Calculated properties

Sr3C3Te [No. 187] / DFT (r2SCAN) / m_e*: 1.10 mₑ
GdNi3 [R-3m] / DFT (r2SCAN) / net magnetization: 1.34 T / spin polarization at the Fermi level: 37 %; vs expt.: saturation moment per atom 1.64 μB (probably not fully saturated)
FeNi2Pd8 [C2/m] / DFT (r2SCAN) / volume: 14 Å^3/atom
BaAgCuBr5 [C2/c] / r2SCAN+U+rVV10 / mean atoms-in-molecules (AIM) charge on Ag: 0.61 e / mean atoms-in-molecules (AIM) charge on Ba: 1.60 e / mean atoms-in-molecules (AIM) charge on Cu: 0.63 e / mean atoms-in-molecules (AIM) charge on Br: -0.57 e
AgRbB2Br8 [No. 148] / r2SCAN+rVV10 / electron mass m* in the basal (ab) plane: 0.45 mₑ / electron effective mass along [001]: 0.84 mₑ
CsLaSnSe3 [P21/m] / r2SCAN+rVV10 / m_e* along b: 0.17 mₑ / conduction-band effective mass at 3° from the a axis: 1.6 mₑ / electron effective mass m_e* at 3° from the (001) normal: 4.3 mₑ
SnZn2Sc3 [No. 65] / DFT (r2SCAN) / bulk modulus K: 78 GPa
Mg2LaP2 [No. 164] / DFT (r2SCAN) / bulk modulus K: 73 GPa
LiCmSe2 [No. 141] / DFT (r2SCAN) / splitting between the top valence band and the next same-spin band: 0.00 eV
Sr2TlAtO6 [No. 146] / DFT (r2SCAN) / electron mass m* in the basal (ab) plane: 0.38 mₑ / electron effective mass along [001]: 0.42 mₑ
In2MgCu2S5 [No. 8] / GW (G0W0 from r2SCAN) / spectral weight of the quasiparticle peak at the VBM: 0.68 / quasiparticle renormalization factor Z at the CBM: 0.78
MnVAs [No. 129] / DFT (r2SCAN) / Im ε_inter at ħω = 0.5 eV: 44 / Im ε_inter at ħω = 0.75 eV: 32 / Im ε_inter at ħω = 1 eV: 28 / Im ε_inter at ħω = 1.25 eV: 32 / Im ε_inter at ħω = 1.5 eV: 29 / Im ε_inter at ħω = 2 eV: 18
VErB4 [No. 55] / DFT (r2SCAN) / Er 5d partial density of states at the Fermi level per eV per Er atom: 0.18 / V 3d partial density of states at the Fermi level per eV per V atom: 0.56 / B 2p partial density of states at the Fermi level per eV per B atom: 0.050
Ra3AmTa2O9 [P-3m1] / hybrid DFT (HSE06) / theoretical lowest direct bandgap: 0.53 eV
Rb2CdNp2Se6 [C2/m] / r2SCAN+rVV10 / enthalpy of formation: -1.4 eV atom⁻¹
Ag3Mg6Ba2 [No. 189] / DFT (r2SCAN) / Bader volume averaged over Ba sites: 30.7 Å³ / Bader volume averaged over Mg sites: 17.4 Å³ / Bader volume averaged over Ag sites: 47.0 Å³
GdTl3I6 [No. 5] / r2SCAN+rVV10 shifted to the HSE06 gap / direct-transition absorption onset at α = 1 × 10⁴ cm⁻¹: 4.33 eV / theoretical absorption edge offset above E_g: 1.04 eV / direct-transition absorption onset at α = 10 × 10⁴ cm⁻¹: 4.59 eV / absorption coefficient at 589 nm from direct transitions: 0.00 per μm / ideal solar cell efficiency for a 0.5 μm thick absorber with direct absorption only: 0.2 %
Co6ZrGe6 [No. 71] / DFT (r2SCAN) / number of electrons in occupied 4p states per Ge atom: 2.9 / barycentre of the filled part of the Ge 4p band referenced to the Fermi energy: -4.30 eV
CuNi3O [No. 221] / DFT (r2SCAN) (remark: metallic, and in good metals electrons carry most of the heat) / ratio of bulk modulus to shear modulus: 2.87 / longitudinal sound velocity: 5.64 km/s / shear-wave speed c_s: 2.75 km/s / Debye sound velocity v_D: 3.09 km/s / θ_Debye: 420 K / amorphous limit of the lattice thermal conductivity: 1.3 W m-1 K-1
Bi2Mg2KRb [No. 99] / r2SCAN+rVV10 / enthalpy of formation: -0.6 eV atom⁻¹
Pd3Ni4Co2 [No. 12] / DFT (r2SCAN) / volume: 12 Å^3/atom
GaPdScY [No. 38] / DFT (r2SCAN) / R(450 nm): 47 % / R(550 nm): 55 % / R(633 nm): 54 % / R(650 nm): 54 %
Ga3Co2Zr3 [No. 63] / DFT (r2SCAN) / Bader volume averaged over Zr sites: 15.0 Å³ / Bader volume averaged over Co sites: 16.6 Å³ / Bader volume averaged over Ga sites: 18.5 Å³
Ir3Zr5 [No. 193] / DFT (r2SCAN) / abs. cross section per particle volume (small sphere in water, 400–700 nm): 12 μm²/μm³ / abs. cross section per particle volume (small sphere in water, 700–1350 nm): 3.9 μm²/μm³